First-principles data

aqueous-phase scission of the zirconium–oxygen bond in ZrF3-OZr(OH)3 (a molecular model for ZrO2) by H3PO4, 3 additional explicit water molecules, 1 M etchant, pathway in which the metal first binds the incoming group by r2SCAN-D4/SMD//B3LYP-D4 (remark: this method missed its lab check; the metal has fewer neighbors than in many solids, so may react far more easily than its film; the metal may hold too few waters; ωB97M-V's barriers on metals are below measured ones; forms with a further bridge, which can be much lower, were left out) => activation free energy at 25 °C (largest rise from the reactants or any earlier minimum) 58.5 kJ mol⁻¹, log10 k (Eyring, per bond, k in s⁻¹, 25 °C, 1 M etchant) 2.5
melt-quenched amorphous InGaZnO4 (quench rate 3 K/ps), In atom (bonded to 6 O at 2.10 to 2.59 Å), pristine structure from quench run 1 by LAK on r2SCAN geometries (remark: such values missed their lab check, which had only other elements; a learned potential made the glass) => nuclear quadrupole interaction constant C_Q(¹¹⁵In) -258 MHz
*N2H4 + *I → *NH2NH + *HI on Mo(110) by RPBE//rev-vdW-DF2 (remark: not checked against measurements) => energy of reaction with all species adsorbed separately 1.25 eV
polar orthorhombic (Pca21) HfO2, (001) film, equibiaxial strain 0% (tensile positive) by r2SCAN+rVV10 (remark: not checked against measurements) => calculated E_gap 4.98 eV
methyl-terminated amorphous SiO2 with residual OH (2.8 Si-CH3 and 1.4 OH per nm²), a model of SiOCH, trichloro(propyl)silane adsorbed, 1.45 nm² slab cell, gas phase at 10 Pa by transition-state theory on optB88-vdW//r2SCAN+rVV10 (remark: not checked against measurements; one patch of a glass that a learned potential made; the slab may have a lower form) => log10(equilibrium coverage) of the molecularly adsorbed species at 250 °C, as a fraction of sites and with reactions neglected -5.6
a-Si3N4 surface bearing 4.3 NH2 groups and 4.3 NH groups per nm², MoCl5 adsorbed on a full inhibitor layer of pinacolborane (bound by HBpin + H* → BC6H12O2* + H2; 1.7 per nm²), simulation cell cross-section 1.16 nm² by transition-state theory on HSE06-D3(BJ)//r2SCAN+rVV10 (remark: not checked against measurements; its electronic state is in doubt; one patch of a glass that a learned potential made; the slab has a lower form; with estimated vibrations) => Arrhenius activation energy of molecular desorption at 400 °C 0.64 eV, log10 of the molecular desorption rate constant in s⁻¹ at 250 °C 10.4, log10 of the molecular desorption rate constant in s⁻¹ at 400 °C 11.8, log10 of the molecular desorption rate constant in s⁻¹ at 550 °C 12.6
W2N in I41/amd by DFT-PBEsol (remark: not checked against measurements; the lattice has imaginary phonons at 295 K in one or more functionals) => spin-summed Fermi surface area 37.6 Å⁻², average carrier speed at the Fermi level 5.36 ×10⁵ m/s, g(E_F), electronic density of states per atom at the Fermi level 0.563 states/(eV atom)
Y-doped tetragonal (P42/nmc) ZrO2 with Y on 6.25% of cation sites and compensating vacancies on 1.56% of O sites, epitaxially strained to the (001) plane of the polar phase at -1% biaxial strain, in its own lowest-energy orientation, single Zr30Y2O63 SQS by DFT-PBEsol (remark: the same calculation in r2SCAN+rVV10 missed its lab check) => mean static dielectric constant at fixed strain 42.1, ε_⊥ at constant strain (4-fold axis in-plane) 54.1, lowest principal static dielectric constant at constant strain 21.8, intermediate principal component of the static permittivity tensor (clamped) 48.5, largest eigenvalue of the static dielectric tensor at fixed strain 55.8
Sn-doped polar orthorhombic (Pca2_1) HfO2 with Sn on 3.12% of the cation sites and uncompensated vacancies on 3.12% of the O sites, stress-free cell, one SQS of composition Hf31SnO62, uniform +P to -P reversal, polar ↔ spacer layers by DFT-r2SCAN (remark: not checked against measurements; another path to the same state is lower) => ferroelectric switching barrier 62.5 meV per formula unit
silicon (Si), Al–In defect pair (Al_Si–In_Si), charge -1, spin 1/2, about C3v symmetry, nucleus: Si with 4 Si at 2.35 to 2.36 Å, 5.81 Å from the atom with the most spin, mean of 3 alike by PBEsol on HSE06 geometries (remark: the isotropic part lacks core polarization) => ²⁹Si isotropic hf coupling (A_xx + A_yy + A_zz)/3 -8.80 MHz, anisotropic HF interaction constant b for ²⁹Si (defined by A∥ = a + 2b) -1.66 MHz
Ru(0001) fully covered with fcc-site H, C atom (in CHF; bonded to H and F, and to 2 Ru of the surface) of reacted CF (turned into CHF (with H from the slab, on Ru)), at a coverage of 0.99/nm² by RPBE ΔSCF on r2SCAN+rVV10 geometries (remark: not checked against measurements; other products may be lower) => C 1s CLS relative to C coordinated to 4 H in an isolated CH4 molecule, with the pre-adsorption surface work function added -1.24 eV
the aqueous cleavage of the In-O bond of In(OH)2(H2O)-OSi(OH)3 (a cluster model of a silicate of In) by acid hydrolysis with H3O⁺, 3 further explicit waters, etchant at 1 mol/L, hydrolysis by ωB97M-V/SMD//B3LYP-D4 (remark: this method missed its lab check; includes the metal's uptake of water; the metal may hold too few waters; forms with a further bridge, which can be much lower, were left out) => Gibbs free energy of the reactant complex relative to the separated reactants at 25 °C -58.4 kJ mol⁻¹, free energy change from the separate reactants to the In-O bond-breaking transition state at 25 °C -16.2 kJ mol⁻¹, Gibbs energy ΔG of the post-reactive complex relative to the reactants at infinite separation (25 °C) -22.2 kJ mol⁻¹
clean Cu(111) surface, reaction Ru(EtCp)2 → C14H17Ru* + H* (by C-H scission; Ru(EtCp)2 = bis(ethylcyclopentadienyl)ruthenium) at a full inhibitor layer of trichloro(propyl)silane (bound by Si(nPr)Cl3 → SiC3H7Cl2* + Cl*; 2.0 per nm²), less one molecule per cell,, 1.48 nm² slab cell, gas phase at 10 Pa by transition-state theory on r2SCAN+rVV10 (remark: not checked against measurements; an unconfirmed saddle; assumes that the H is carried off; the inhibitors move aside, over an unknown barrier; with estimated vibrations) => common logarithm of the net per-site reaction rate in s⁻¹ at 150 °C, competition from other reactions ignored 0.6, common logarithm of the net per-site reaction rate in s⁻¹ at 250 °C, competition from other reactions ignored 0.5, common logarithm of the net per-site reaction rate in s⁻¹ at 350 °C, competition from other reactions ignored 0.4
formation of [FeCl3(H2O)2]⁻ from [FeCl2(H2O)4] and Cl⁻ in aqueous solution with release of 2 H2O by ωB97M-V/C-PCM//B3LYP-D4 with no outer waters (remark: the same calculation in ωB97M-V/SMD missed its lab check) => common logarithm of the equilibrium binding constant at 25 °C 4.0
PO* → O* + P* on Al/Ni-terminated NiAl(110) by rev-vdW-DF2 => breaking O-P bond distance at the TS 1.83 Å, magnitude of the TS imaginary frequency with the slab atoms held fixed 16 1/cm, q_ads(TS), net Bader charge -1.36 e, zero-point energy correction to the forward activation energy -0.03 eV
atomic hydrogen adsorbed on iridium (111) with oxygen preadsorbed at 7.8 atoms/nm², cell cross-section 1.03 nm^2 by rev-vdW-DF2 => q_ads (Bader) -0.04 e, ΔΦ (after minus before adsorption) 0.04 eV, wavenumber of the stiffest harmonic adsorbate mode 2118 1/cm
GaAs(110), with one OH on each top Ga and one H on each top As, surface O atom (bonded to H and Ga, and to Hf of the adsorbate; level with the adsorbate-free surface's top heavy atom) beside the adsorbed product of the step O-H* + HfCl4 → O-HfCl3* + HCl, coverage 0.74 per nm² by r2SCAN ΔSCF on r2SCAN+rVV10 geometries (remark: its lab check passed, but had no case like this; the surface is metastable, as it has a lower form; the product may have lower forms) => E_B(O 1s) (adsorbate-free surface E_vac = 0, calibrated to one experimental line) 536.72 eV
reaction Ir(Me-amd)* + H* → Ir* + HMe-amd* on Si-terminated IrSi(011) (axes b < a < c), HMe-amd: N,N'-dimethylacetamidine, Me-amd: N,N'-dimethylacetamidinate by rev-vdW-DF2 (remark: the saddle is only one stage's, and another may be higher; DFT didn't follow the whole path) => breaking Ir-N bond distance at the TS 2.23 Å, r(N···H) of the newly forming bond in the transition structure 1.39 Å, magnitude of the TS imaginary frequency with the slab atoms held fixed 888 1/cm, q_ads(TS), net Bader charge -0.98 e, zero-point energy correction to the forward activation energy -0.06 eV
nickel monosilicide (NiSi) in Pnma by DFT-r2SCAN => formation enthalpy -0.47 eV/atom; vs expt.: formation enthalpy = -89.6 kJ/mol (298 K)
hydroxylated m-ZrO2(-111) slab with 4.5 bridge-bonded OH per nm² of surface, O atom (bonded to H and C, and to Zr of the surface; donating an H bond to O) of intact adsorbed HCOOH, at a coverage of 0.75/nm² by r2SCAN+rVV10 (remark: at best metastable, as a reacted form is lower; a bond of the surface opens) => O-H bond distance 0.98 Å, O-C bond distance 1.42 Å, bond length between adsorbate O and surface Zr 2.75 Å, donated H-bond length (H···O) 1.80 Å, Δz above the uppermost heavy atom of the adsorbate-free surface 0.8 Å
amorphous In-Ga-Zn-O (In:Ga:Zn = 1:1:2), O atom (bonded to 2 In and 2 Zn; 2.96 Å from the defect) at an O vacancy holding two H (charge +2; as one H on metal and a hydroxyl; the missing O was bonded to 1 In, 1 Ga and 2 Zn; nearest metals In at 2.0 Å, Zn at 2.2 Å, Zn at 2.4 Å, Ga at 2.6 Å and Zn at 3.5 Å) by DFT-r2SCAN (remark: such values missed their lab check; a learned potential made the glass; includes a lasting rearrangement of the glass) => nuclear quadrupole coupling constant C_Q of ¹⁷O -2.95 MHz, asymmetry η_Q of the quadrupole coupling tensor 0.58
the gas-phase ion-pair formation e⁻ + FCN → CF⁻ + N⁺ + e⁻, parent molecule: cyanogen fluoride by ωB97M-V//ωB97X-D3(BJ) (remark: not checked against measurements) => 0 K thermochemical threshold energy 21.31 eV
wz-Zn0.67Mg0.33O with Y and compensating vacancies on 12.5% and 6.25% of the cation lattice sites, respectively, unstressed, disorder represented by a single Zn23Mg16Y6O48 quasirandom cell by r2SCAN+rVV10 (remark: not checked against measurements) => c-axis longitudinal acoustic velocity with piezoelectric stiffening 6.04 km/s
gaseous YCl3⁻, doublet, anion of: yttrium trichloride by ωB97X-D3(BJ) => r(Y-Cl) (center to ligand) 2.507 Å, θ(Cl–Y–Cl) 115 °
(0001) LaF3 surface, reaction La(acac)2* + F* + Hacac(g) → La(acac)3* + HF(g) at a top La atom (originally bonded to 9 F), 1.33 nm^2 surface supercell by rev-vdW-DF2//r2SCAN+rVV10 (remark: not checked against measurements; a state may be metastable) => ΔE_rxn for the ligand-uptake step 0.57 eV
silicon carbide (SiC) in P63mc, Ga_Si at the (4,1) SF on (0001), polytype 4H, Zhdanov indices listed towards the silicon face, defect charge -1, with respect to its bulk h site on whichever side of the polar fault is lower in energy by HSE06 on r2SCAN geometries (VASP) (remark: not checked against measurements; uncertain by about 0.005 eV from the potential step across the fault) => segregation energy in a cubic-stacked layer 0.3 Å from the fault centre towards the cation face 0.017 eV, relative defect energy ΔE at a cubic (k) site 2.2 Å from the fault mid-plane towards the anion-polar face 0.087 eV, site energy at 2.8 Å from the fault center toward the cation face (hexagonal stacking) -0.067 eV
hydroxylated (0001) surface of α-Al2O3 with a bridging OH density of 15.3 nm⁻², reaction O-AlMe2* → O-Al(CH2)* + CH4 (hydrogen transfer between ligands; following O-H* + AlMe3 → O-AlMe2* + CH4; the grafted Al is bonded to one O and one OH of the surface), periodic surface cell, 1.37 nm² by rev-vdW-DF2//r2SCAN+rVV10 (remark: not checked against measurements) => reaction energy with products at infinite separation 1.87 eV, energy of reaction to the adsorbed products (desorption not included) 1.71 eV, energy of desorption of the gaseous product 0.16 eV
dissociative electron attachment to gas-phase SeO2F yielding SeOF⁻ + O by B2GP-PLYP-D3(BJ)//ωB97X-D3(BJ) (remark: not checked against measurements) => 0 K thermochemical threshold energy 0.65 eV
interstitial O at the Si-terminated CoSi2(111) ∥ Ta-terminated WC-prototype TaN(0001) coincidence interface, interfacial solute density of one atom per 0.86 nm², 7:12 surface cells in coincidence at 10.9°, TaN side strained by -2.2% and -2.2% by RPBE (remark: the same calculation in r2SCAN missed its lab check; an idealized interface, with no sites tried inside the TaN; the conductor would break within itself first) => Δ(2γ_int) per solute atom in the Rice-Wang model, solute on the CoSi2 fracture surface (negative = embrittling) -0.20 eV
C in Fd-3m, B on C's site next to interstitial H, charge 0, C1 but nearly Cs symmetry by PBEsol at r2SCAN's lattice => bond length r(H–C) in the defect centre 1.204 Å, bond length r(B–H) in the defect centre 1.199 Å
a shorted capacitor of polar (Pca21) Hf0.5Zr0.5O2 (001) between Mo(110) electrodes, 8 cation planes thick, ordered alloy, bcc Mo strained to fit the film, abrupt single-domain model, polarization counted from cubic fluorite, with La in place of all the outermost cations and 1/2 O removed for each outermost cation at its top interface, polarized toward the top interface, planes counted from the interface that the polarization points away from by r2SCAN+rVV10 (remark: not checked against measurements) => mean net Bader charge on the cations of cation layer 7 2.65 e, mean net Bader charge on the cations of cation layer 8 1.85 e
regular Al-O bond near the interface of Al2O3 on Ga-terminated GaAs(001), 1.2 Å into the amorphous Al2O3 from interface 1, the upper cation-terminated (001) face of GaAs against Al2O3, total charge 0, reaction: Al-O + H2O → Al-OH + H-O by HSE06 + transition-state theory with a kT/h prefactor (remark: one path at one site in one model; not checked against measurements) => common logarithm of the forward rate coefficient in s⁻¹, with zero-point correction, at 125 °C 2.3, common logarithm of the forward rate coefficient in s⁻¹, with zero-point correction, at 400 °C 6.8